Computed values

| formula | space group | case | method | remark | average carrier speed at the Fermi level [×10⁵ m/s] |
|---|---|---|---|---|---|
| Chevrel phase InMo$_6$Se$_8$ | R$\bar{3}$, #148 | cell and coordinates from the r²SCAN meta-GGA | r2SCAN | - | 1.74 |
| Zr2NiP | P21/m | r2SCAN structure, axes b < a < c | r2SCAN + SOC | - | 3.54 |
| Ca$_2$Cu$_2$Ga | Immm, #71 | r²SCAN geometry, a < b < c setting | PBEsol | - | 6.30 |
| Td-TaIrTe$_4$ | - | r²SCAN geometry, a < b < c setting | r2SCAN | without dispersion, so weakly bound layers or chains may lie too far apart; its Fermi surface is small, so slight doping could change this greatly | 2.83 |
| tetragonal YSi$_2$ | - | cell and coordinates from the r²SCAN meta-GGA | r2SCAN | - | 7.87 |
| TlCu$_6$S$_4$ | I4/mmm, #139 | cell and coordinates from the r²SCAN meta-GGA | HSE06 | - | 3.51 |
| CrB-type VB | Cmcm | r2SCAN structure, axes c < a < b | LAK | - | 4.73 |
| Ni$_2$GeP | Pbcm, #57 | r2SCAN-optimized geometry, lattice parameters a > b > c | HSE06 | - | 8.51 |
| PdSn$_3$ | Cmce, #64 | r2SCAN-relaxed structure, b < c < a | r2SCAN + SOC | - | 7.16 |
| L21 YAu$_2$In | - | cell and coordinates from the r²SCAN meta-GGA | r2SCAN | - | 9.69 |
| half-Heusler MgNiSb | F-43m | r2SCAN structure | PBEsol | - | 7.28 |
| Y$_3$Cu$_4$Ge$_4$ | Immm, #71 | r²SCAN geometry, a < b < c setting | LAK | - | 6.45 |
| Pd$_7$P$_3$ | R$\bar{3}$, #148 | cell and coordinates from the r²SCAN meta-GGA | LAK | - | 3.93 |
| C14 MoBe$_2$ | - | cell and coordinates from the r²SCAN meta-GGA | LAK | - | 4.45 |
| YPd$_2$Si$_2$ | I4/mmm, #139 | cell and coordinates from the r²SCAN meta-GGA | r2SCAN + SOC | - | 7.03 |
| Zr$_9$Pt$_{11}$ | I4/m, #87 | cell and coordinates from the r²SCAN meta-GGA | r2SCAN | - | 2.95 |
| LaZn$_4$ | Cmcm, #63 | crystal structure from r2SCAN, cell edges c, a, b in order of increasing length | HSE06 | - | 6.01 |
| Sc$_3$NiC$_4$ | Immm, #71 | r²SCAN geometry, a < b < c setting | r2SCAN | - | 3.97 |
| ZrCuSiAs | P4/nmm, #129 | cell and coordinates from the r²SCAN meta-GGA | HSE06 | - | 8.16 |
| L12 Pt3Zn | Pm-3m | r2SCAN structure | HSE06 | - | 7.56 |
| BaTaSe$_3$ | P6$_3$/mmc, #194 | cell and coordinates from the r²SCAN meta-GGA | LAK | without dispersion, so weakly bound layers or chains may lie too far apart | 5.55 |
| Li$_5$Ni$_3$N$_3$ | P$\bar{6}$2m, #189 | cell and coordinates from the r²SCAN meta-GGA | r2SCAN | - | 6.13 |
| skutterudite LaOs$_4$Sb$_{12}$ | - | cell and coordinates from the r²SCAN meta-GGA | r2SCAN + SOC | - | 1.98 |
| BaCd | Pm$\bar{3}$m, #221 | cell and coordinates from the r²SCAN meta-GGA | LAK | - | 6.76 |
| TiP$_2$ | Pnma, #62 | r2SCAN cell and atomic positions, with c > a > b | LAK | - | 4.23 |
| beta-PdBi$_2$ | - | cell and coordinates from the r²SCAN meta-GGA | r2SCAN + SOC | without dispersion, so weakly bound layers or chains may lie too far apart; the lattice has imaginary phonons at 295 K in one or more functionals | 7.09 |
| CaIr$_2$B$_2$ | Fddd, #70 | r²SCAN geometry, a < b < c setting | LAK | - | 5.39 |
| LuZn12 | I4/mmm | r2SCAN structure | HSE06 | - | 12.3 |
| BaHg | Pm$\bar{3}$m, #221 | cell and coordinates from the r²SCAN meta-GGA | r2SCAN + SOC | - | 6.86 |
| Nb$_2$GaC MAX phase | P6$_3$/mmc, #194 | cell and coordinates from the r²SCAN meta-GGA | r2SCAN | - | 5.68 |
| Pd$_5$As | C2/m, #12 | r²SCAN geometry, a < b < c setting | r2SCAN | - | 4.06 |
| Y$_3$Pd$_2$ | R$\bar{3}$, #148 | cell and coordinates from the r²SCAN meta-GGA | LAK | a lower, magnetic state may exist | 2.02 |